Compound	Symmetry	Case	Method	Remark	Tantalum-181 axial hyperfine constant (A∥ − a)/2 [MHz]
HfO2	Pca21, No. 29	scandium–tantalum defect pair (ScHf–TaHf), charge -1, spin 1/2, about C1 symmetry, nucleus: Ta with 7 O at 1.98 to 2.33 Å, part of the defect and with the most spin	HSE06 hybrid DFT	transition-metal guests' couplings missed their lab check; the electron may be partly the host's own; the orbital term is left out, and may be large; the isotropic part lacks core polarization; in a test radical the isotropic part was over 25% off the all-electron value	-76.1